r2SCAN+SOC predicts that Ag5Al3 [C2/m] has a near-Fermi-level density of states (DOS, window half-width ≈ 0.2 eV) of 0.241 states/eV per atom.

DFT-PBEsol predicts that the (100) face of tetragonal MgPt2Ni [I4/mmm] (7.8 Å film) has a near-Fermi-level density of states (DOS, window half-width ≈ 0.2 eV) of 0.995 states/eV per atom and a largest atomic spin magnetic moment of 0.631 Bohr magnetons.

r2SCAN+SOC predicts that the (110) face of tetragonal YSc4 [I4/mmm] (7.0 Å film) has a near-Fermi-level density of states (DOS, window half-width ≈ 0.2 eV) of 2.346 states/eV per atom.

hybrid DFT (HSE06) gives the (11-20) surface of BaGa [P63/mmc] (14.0 Å film) (remark: doubtful) a near-Fermi-level density of states (DOS, window half-width ≈ 0.2 eV) of 0.964 states/eV per atom.